1. H-terminated Si(110) (apart from the reaction site), band of the Si-H stretch of SiH bonded to Ge and two Si (one mode per cell) beside the reacting site before the step SiH2Cl2(g) → SiH2Cl* + Cl* (at two bonded surface atoms (bare Ge and bare Ge)), lateral cell size 1.3 nm²: DFT (PBEsol) (remark: not checked against measurements) IR intensity per cell from the dynamic dipole normal to the surface 6.7 km/mol
2. monoclinic hafnium dioxide [P2₁/c], Ti-C pair (Ti_Hf–C_O), charge +1, spin 1/2, on the O site with 3 Hf at a mean 2.08 Å, about C1 symmetry, nucleus: O with 2 Hf at 2.01 to 2.02 Å and 1 Ti at 2.23 Å, 2.59 Å from the atom with the most spin: hybrid DFT (HSE06) (remark: this charge is never the stable one) a_iso(¹⁷O) -10.3 MHz, ¹⁷O anisotropic hfi parameter (A∥ − a)/2 -5.69 MHz, local spin population from Voronoi analysis 0.040 electrons, s contribution to the site's PAW-sphere spin magnetisation 0.001 electrons, p-projected spin magnetization within the atom's PAW sphere 0.026 electrons
3. amorphous HfO2 on monolayer MoS2, O dangling bond (backed by three Hf) (charge +1; 1.5 Å into the amorphous HfO2 from the interface; nearest its centre are O at 0.0 Å, O at 1.5 Å and Hf at 2.2 Å) in a stack: PBEsol on HSE06+D3(BJ) geometries (remark: atoms' shifts narrowly missed their lab check; one small model of the interface; the defect has rebonded away from its first site) O 1s ΔBE due to the defect (initial state, single atom, r = 0.0 Å from the defect centre) 2.07 eV, O 1s ΔBE due to the defect (initial state, single atom, r = 1.5 Å from the defect centre) 3.22 eV, Hf 4f ΔBE due to the defect (initial state, single atom, r = 2.2 Å from the defect centre) 0.18 eV, Hf 4f ΔBE due to the defect (initial state, single atom, r = 2.3 Å from the defect centre) 0.11 eV, O 1s ΔBE due to the defect (initial state, single atom, r = 2.7 Å from the defect centre) 0.21 eV, defect-induced O 1s XPS binding energy shift in the initial-state approximation for the one atom of the lower-valued of 2 types located 2.9 Å from the center of the defect 0.16 eV
4. non-crystalline In–Ga–Zn oxide with [In]:[Ga]:[Zn] = 10:1:1, In atom (neighbours O at 2.13, 2.17, 2.27 and 2.34 Å; H at 1.84 and 1.87 Å; nearest metal In at 2.96 Å; 1.81 Å from the defect) at an O vacancy holding two H (charge 0; as two H on metals; the missing O was bonded to 2 In and 1 Ga; nearest metals In at 1.8 Å, In at 2.1 Å, Ga at 2.9 Å, In at 3.2 Å and In at 3.5 Å): HSE06 ΔSCF on r2SCAN geometries (remark: not checked against measurements; a learned potential made the glass) In 3d core-level binding energy shift relative to the In average in the defect-free film 0.06 eV
5. surface obtained by adsorbing 10.1 HCl per nm² on the bare (111) face of bixbyite-structured In₂O₃, lateral cell area of 1.78 nm²: r2SCAN+rVV10 (remark: a rebuilt layer, which a real surface needn't reach; from a provisional projection) ⟨ICOHP⟩ of intact In–O back bonds before modification (lifted surface In bearing 4 added Cl) -3.17 eV, average ICOHP of the intact In–O back bonds after modification for a lifted surface In atom bonded to 4 added Cl -3.30 eV
6. zinc telluride [F-43m], cleavage fracture on (111) planes, cleavage between adjacent Zn and Te planes spaced 2.65 Å apart: DFT (r2SCAN) areal density of broken bonds 6.2 per nm², longitudinal modulus along the plane normal 95 GPa
7. 3C-SiC [F-43m], Al on Si's site next to Al on Si's site, 3C polytype, charge -1, spin 1/2, about C2v symmetry, nucleus: Al with 4 C at 1.96 to 2.01 Å, part of the defect, 2.01 Å from the atom with the most spin, mean of 2 alike: r2SCAN on HSE06 geometries (remark: the isotropic part lacks core polarization) isotropic hyperfine parameter a for ²⁷Al -20.5 MHz, ²⁷Al dipolar hyperfine coupling b (A_∥ = a_iso + 2b) 7.67 MHz
8. cobalt [Fm-3m], [011]-oriented step edge on the (100) face, 7-fold coordinated Co atom (neighbors within 2.94 Å) on the stepped (3 -1 1) surface with 3.7 Å wide terraces and unreconstructed single-layer steps: DFT (PBEsol) displacement Δz from the ideal bulk site along the outward normal of the vicinal surface -0.11 angstrom, mean signed deviation of bond lengths from their bulk values -2.1 %, ε_d − E_F (occupied states only) -2.06 eV, atomic magnetic moment 1.83 μ_B
9. Si dangling bond (backed by two Si and one O) with Sb in place of the Si near the interface of SiO2 on Si0.75Ge0.25(001) strained to Si, located in Si₀.₇₅Ge₀.₂₅, interface 2 at a distance of 0.8 Å: HISS (remark: one site in one model; shallow levels aren't counted) thermodynamically stable charge state for all Fermi levels in the Si₀.₇₅Ge₀.₂₅ gap 0.00 e
10. gas-phase ligand-exchange intermediate (reactants IrF₆ + Ga(CH₃)₃, products Ir(CH₃)F₅ + Ga(CH₃)₂F), multiplicity 4, sole reacting bonds old Ir-F and new Ga-F: PBE0-D3(BJ)//ωB97X-D3(BJ) (remark: not checked against measurements; strong spin-orbit coupling is left out) enthalpy at 298 K with respect to the infinitely separated reactants -158.9 kJ/mol
11. α-cristobalite SiO₂(101) surface with a single-silanol density of 4.9 nm⁻², reaction O-SiH2(NEt2)* + O3 → O-SiH2(NEtCHMe-OOOH)* (oxidant's insertion; following O-H* + SiH2(NEt2)2 → O-SiH2(NEt2)* + HNEt2; the grafted Si is bonded to one O of the surface), 1.63 nm² slab cell: HSE06-D3(BJ)//r2SCAN+rVV10 (remark: not checked against measurements; an electron probably moves on adsorption; the surface has already gained unpaired spins) E_ads of the unreacted molecule (negative = bound) -0.10 eV
12. HCHO* → CH₂* + O* on Mo(110) precovered with 8.9 Cl/nm², simulation cell of 1.12 nm² in the surface plane: harmonic transition-state theory on RPBE//rev-vdW-DF2 (remark: the layer rearranges into a higher form than its reference, and a lower one may exist; the reactant is unbound in this method, so this means little) log10 of the rate constant of the forward reaction in s⁻¹ at 200 °C 7.0, log10 of the rate constant of the forward reaction in s⁻¹ at 300 °C 8.0, log10 of the rate constant of the forward reaction in s⁻¹ at 400 °C 8.8
13. antipolar orthorhombic (Pbca) ZrO₂ doped with 6.25 cat.% Ce, ε_xx = ε_yy = +2% referred to the polar phase's (001) plane, this phase's own lowest-energy orientation, one SQS realization, Zr₃₀Ce₂O₆₄: DFT (LDA) (remark: not checked against measurements) smallest pseudocubic lattice constant 4.931 angstrom, intermediate pseudocubic lattice parameter 5.144 angstrom, pseudocubic long-axis length 5.334 angstrom
14. GaN(0001), with OH on three in four of the top Ga atoms and H2O on the rest, reaction O-H* + Ti(NMe2)4 → O-Ti(NMe2)3* + HNMe2 (first ligand exchange), 1.05 nm² cell: RPBE//r2SCAN+rVV10 (remark: not checked against measurements; the polar slab has an unscreened field) E_ads of the unreacted molecule (negative = bound) 0.69 eV
15. zinc-blende SiGe [F-43m], P on Si's site next to interstitial F, an ordered alloy, charge 0, Cs symmetry, local vibrational mode: the 5th highest of 7, in a phonon gap: DFT (r2SCAN) (remark: its lab check passed, but had no case like this) harmonic frequency shift on substituting ³⁰Si for ²⁸Si at a neighboring site 1.83 Å from the defect F atom -1.8 cm⁻¹
16. α-AlF₃(11-20) surface, reaction Al(NMe2)* + F* + HNMe2(g) → Al(NMe2)2* + HF(g) at a top Al atom (originally bonded to 5 F), lateral cell area of 1.39 nm²: rev-vdW-DF2//r2SCAN+rVV10 (remark: not checked against measurements; a state may be metastable) energy of reaction for ligand uptake 0.96 eV
17. V_O + 1H defect complex in a-InGaZnO₄ (270 K/ps quench), n-type limit (E_F at the CBM), references ½O₂ and ½H₂: HSE06 (relaxed in HSE06) (remark: a learned potential made the glass; not checked against measurements; some of its traps are shallow in r2SCAN, and may ionise in a larger cell; at some sites another trap is over 1 eV lower) σ(E_f) over sites, q = -1 0.56 eV
18. niobium(IV) carbide [Fm-3m], interstitial Cl (Clᵢ), Cl_C plus the kicked-out C atom, p_HCl = p_H₂ = 1 bar, competing compounds not considered: RPBE on rescaled r2SCAN geometries (remark: not checked against measurements; the defect's cell may have distorted, which slightly raises its energy; the small cell strains the interstitial, raising its energy) log₁₀ c_eq (dissolved Cl atoms per host atom, T = 100 °C) -110.9, log₁₀ c_eq (dissolved Cl atoms per host atom, T = 400 °C) -63.2, log₁₀ c_eq (dissolved Cl atoms per host atom, T = 800 °C) -41.0
19. metathesis reaction TiBr₄ + GeH₄ → TiHBr₃ + GeH₃Br in the gas phase: transition-state theory with Eckart tunneling on PW6B95-D3(BJ)//ωB97X-D3(BJ) (remark: not checked against measurements) log₁₀[k_∞(100 °C)/(cm³ molec⁻¹ s⁻¹)] -31.0, log₁₀[k_∞(200 °C)/(cm³ molec⁻¹ s⁻¹)] -27.1, log₁₀[k_∞(300 °C)/(cm³ molec⁻¹ s⁻¹)] -24.5, log₁₀[k_∞(400 °C)/(cm³ molec⁻¹ s⁻¹)] -22.7
20. gas-phase silylation Co(Me-amd)2 + Si2H6 → Co(Me-amd)(SiH3) + SiH3N(C(CH3)(NCH3))(CH3), Me-amd: N,N'-dimethylacetamidinate: ωB97M-V//ωB97X-D3(BJ) Eckart tunneling correction factor for the highest transition state at 100 °C 1, Eckart tunneling correction factor for the highest transition state at 200 °C 1, Eckart tunneling correction factor for the highest transition state at 300 °C 1, Eckart tunneling correction factor for the highest transition state at 400 °C 1
21. Cu(dmap)2 adsorbed on Al/Cu-terminated θ-CuAl2(101), dmap: 1-dimethylamino-2-propoxide: detailed balance with unit sticking on r2SCAN+rVV10//rev-vdW-DF2 (remark: the same calculation in rev-vdW-DF2 missed its lab check on binding energies; a bond is so stretched that an adsorbate may be little more than its pieces; some starts fell apart, so it may be short-lived) base-10 logarithm of the desorption rate constant in s⁻¹ at 200 °C -26.6, base-10 logarithm of the desorption rate constant in s⁻¹ at 300 °C -18.9, base-10 logarithm of the desorption rate constant in s⁻¹ at 400 °C -13.4
22. surface reaction CH₃CH₂OH(ads) → CH₃CHOH(ads) + H(ads) on Cp-covered Ru(0001) (1.9 Cp nm⁻²), simulation cell of 1.59 nm² in the surface plane: rev-vdW-DF2 C-H bond length in the transition state (breaking bond) 1.49 angstrom, abs(ν_imag) at the TS, rigid slab 946 cm⁻¹, net QTAIM charge on the adsorbate in the transition state -0.18 e, ΔE_ZPE‡ for the forward reaction -0.17 eV
23. the reaction Rh(CH3)(PF3)2* + H* → Rh(PF3)2* + CH4* on Rh(100): harmonic transition-state theory on r2SCAN+rVV10//rev-vdW-DF2 (remark: the same calculation in rev-vdW-DF2 missed its lab check on barriers; a bond is so stretched that an adsorbate may be little more than its pieces; the barrier may be far too high, as the path may not begin at the reactant's lowest pose) 200 °C forward rate constant per site at unit coverages, log10(k/s⁻¹) 3.8, 300 °C forward rate constant per site at unit coverages, log10(k/s⁻¹) 5.5, 400 °C forward rate constant per site at unit coverages, log10(k/s⁻¹) 6.7
24. aqueous InF₂(H₂O)-NHIn(OH)₂(H₂O) + HCl reaction (In–N cleavage, InN cluster model), reactants plus 3 explicit H2O, preformed etchant complex conc. 1 M, incoming group attaches to the metal first: PBE0-D3(BJ)/SMD//B3LYP-D4 (remark: this method missed its lab check; the metal has fewer neighbors than in many solids, so may react far more easily than its film; the metal may hold too few waters; ωB97M-V's barriers on metals are below measured ones; forms with a further bridge, which can be much lower, were left out) maximum Gibbs energy rise from the reactants or any minimum to a later transition state at 25 °C 69.1 kJ/mol, log10 of the Eyring rate constant per bond (s⁻¹) at 25 °C and 1 M preassociated etchant 0.7
25. polar orthorhombic ZrO₂ (space group 29) with cation-site Mg at 6.25% and compensating O vacancies on 3.12% of the O sublattice, film orientation (001), 0% biaxial strain, Zr₃₀Mg₂O₆₂ simulation cell, one quasi-random structure: r2SCAN+rVV10 (remark: the polar phase is strongly distorted) average polar anion displacement relative to the fluorite structure 0.206 angstrom
26. amorphous In-Ga-O with In:Ga = 1:1, O atom (bonded to 2 In and 2 Ga; 2.23 Å from the defect) at an O vacancy (charge +2; the missing O was bonded to 1 In and 2 Ga; nearest metals In at 2.2 Å, Ga at 2.4 Å, Ga at 2.8 Å, In at 2.9 Å and In at 3.4 Å): LAK on r2SCAN geometries (remark: such values missed their lab check; a learned potential made the glass; includes a lasting rearrangement of the glass) ¹⁷O QCC (C_Q) -2.50 MHz
27. GaAlSb₂ [P-4m2], substitutional C on the Ga site (C_Ga), alloy with an ordered atomic arrangement: DD-RSH-CAM (remark: this method missed its lab check) highest thermodynamically stable charge state 1 e, lower end of the stable charge-state range -1 e
28. amorphous In-Ga-O with In:Ga = 1:2, Ga atom (bonded to 4 O; to 5 O without the defect; 2.34 Å from the defect) at an O vacancy holding one H (charge -1; as H on metal; the missing O was bonded to 2 In and 2 Ga; nearest metals In at 1.8 Å, Ga at 2.0 Å, In at 2.1 Å, Ga at 2.5 Å and Ga at 3.7 Å): DFT (r2SCAN) (remark: such values missed their lab check; a learned potential made the glass; metals trap two of the electrons, and in HSE06 such forms are almost never as stable as charge +1) ⁷¹Ga quadrupole coupling constant (C_Q) 21.6 MHz, quadrupolar asymmetry parameter η_Q 0.34
29. aqueous cleavage of the Ge-O bond of Ge(GeH3)(OH)2-OGeH3 (a cluster model of germanium's native oxide) by F⁻, associative attack at 1 molar etchant, with 3 more water molecules included explicitly: ωB97M-V/SMD//B3LYP-D4 (remark: this method missed its lab check) maximum Gibbs energy rise from the reactants or any minimum to a later transition state at 25 °C 76.8 kJ/mol, log10 k (Eyring, per bond, k in s⁻¹, 25 °C, 1 M etchant) -0.7, base-10 logarithm of the second-order rate constant per bond in L/(mol·s) from the Eyring equation at 25 °C and infinite dilution -0.7
30. amorphous Ga-Zn-O with Ga:Zn = 1:1, O atom (bonded to 1 Ga and 2 Zn; 3.96 Å from the defect) at an O vacancy holding one H (charge +1; as H on metal; the missing O was bonded to 3 Ga; nearest metals Ga at 1.9 Å, Ga at 2.4 Å, Ga at 2.8 Å, Zn at 2.9 Å and Zn at 3.4 Å): HSE06 on r2SCAN geometries (remark: such values missed their lab check; a learned potential made the glass) ¹⁷O QCC (C_Q) 5.28 MHz
31. non-crystalline In–Ga–Zn oxide with [In]:[Ga]:[Zn] = 1:1:2, O atom (bonded to 1 In and 2 Ga; to 1 In, 1 Ga and 1 Zn without the defect; 3.06 Å from the defect) at interstitial H (charge -1; as a hydroxyl; nearest metals Zn at 2.4 Å, Zn at 2.4 Å, Zn at 2.5 Å, Zn at 2.8 Å and In at 2.9 Å): HSE06 on r2SCAN geometries (remark: such values missed their lab check; a learned potential made the glass; it may ionize in a larger cell; metals trap two of the electrons, and in HSE06 such forms are almost never as stable as charge +1; includes a lasting rearrangement of the glass) ¹⁷O QCC (C_Q) 4.85 MHz
32. Al(N(CH3)2)2Cp adsorbed on Al-terminated D023-ZrAl3(110): detailed balance with unit sticking on r2SCAN+rVV10//rev-vdW-DF2 (remark: the same calculation in rev-vdW-DF2 missed its lab check on binding energies) base-10 logarithm of the desorption rate constant in s⁻¹ at 200 °C -12.2, base-10 logarithm of the desorption rate constant in s⁻¹ at 300 °C -6.4, base-10 logarithm of the desorption rate constant in s⁻¹ at 400 °C -2.4